[r²SCAN+rVV10] polar orthorhombic HfO₂ (space group 29) with a cation-site Sn fraction of 3.12%, no applied stress, one quasirandom Hf₃₁SnO₆₄ supercell, single-domain homogeneous reversal, Pbcm-mediated, O crossing from one side of the cation planes to the other (remark: not checked against measurements): switching barrier = 167.1 meV per formula unit, energy of the reversed state relative to the start, with the dopants left in place = 0.1 meV per formula unit, spontaneous polarization (half the charge switched along c) = 68.7 μC/cm²
[PBEsol] vacancy-compensated Al-doped Pca2₁ ZrO₂, Al on 6.25% of cation sites and vacancies on 1.56% of O sites, (111) film, 0% biaxial strain, Zr₃₀Al₂O₆₃ SQS cell, homogeneous polarization switching via Pbcm with O crossing the cation planes (remark: not checked against measurements): switching barrier = 130.4 meV per formula unit, energy of the reversed state relative to the start, with the dopants left in place = 13.5 meV per formula unit, spontaneous polarization (half the charge switched along c) = 72.1 μC/cm²
[r2SCAN] polar orthorhombic Hf₀.₅Zr₀.₅O₂ (space group 29) with a cation-site Ce fraction of 6.25%, biaxially strained (+3%) (111) film, single Hf₁₅Zr₁₅Ce₂O₆₄ SQS, coherent polarization reversal by exchange of the polar and nonpolar spacer layers (remark: not checked against measurements): switching barrier = 26.6 meV per formula unit, energy of the reversed state relative to the start, with the dopants left in place = -0.6 meV per formula unit, spontaneous polarization (half the charge switched along c) = 36.2 μC/cm²
[r2SCAN] polar orthorhombic (Pca21) Hf0.5Zr0.5O2 with Ti on 6.25% of the cation sites, stress-free, one quasi-random Hf15Zr15Ti2O64 cell, uniform polarization reversal with oxygen crossing the cation planes, through Pbcm (remark: not checked against measurements): switching barrier = 148.5 meV per formula unit, energy of the reversed state relative to the start, with the dopants left in place = 0.5 meV per formula unit, spontaneous polarization (half the charge switched along c) = 70.5 μC/cm²
[LDA] polar orthorhombic ZrO₂ (space group 29) with a cation-site Ce fraction of 3.12%, σ = 0, Zr₃₁CeO₆₄ SQS (one configuration), lowest path found for P reversal of 32 f.u., no constraint on the path (remark: not checked against measurements): switching barrier = 30.2 meV per formula unit
[r2SCAN] polar orthorhombic HfO₂ (space group 29) with a cation-site Ti fraction of 6.25%, biaxially strained (-1%) (001) film, single Hf₃₀Ti₂O₆₄ SQS, coherent polarization reversal through the tetragonal structure (remark: not checked against measurements): switching barrier = 87.4 meV per formula unit, energy of the reversed state relative to the start, with the dopants left in place = 2.1 meV per formula unit, spontaneous polarization (half the charge switched along c) = 55.6 μC/cm²
[r²SCAN+rVV10] polar orthorhombic HfO₂ (space group 29) with a cation-site Ce fraction of 6.25%, (001) film, 0% biaxial strain, Hf₃₀Ce₂O₆₄ SQS cell, homogeneous polarization switching via Pbcm with O crossing the cation planes (remark: not checked against measurements): switching barrier = 166.6 meV per formula unit, energy of the reversed state relative to the start, with the dopants left in place = -0.1 meV per formula unit, spontaneous polarization (half the charge switched along c) = 69.4 μC/cm²
[PBEsol] polar orthorhombic Hf₀.₂₅Zr₀.₇₅O₂ (space group 29) with a cation-site Ge fraction of 6.25%, no applied stress, one quasirandom Zr₂₃Hf₇Ge₂O₆₄ supercell, single-domain homogeneous reversal, Pbcm-mediated, O crossing from one side of the cation planes to the other (remark: not checked against measurements): switching barrier = 150.1 meV per formula unit, energy of the reversed state relative to the start, with the dopants left in place = 0.1 meV per formula unit, spontaneous polarization (half the charge switched along c) = 76.0 μC/cm²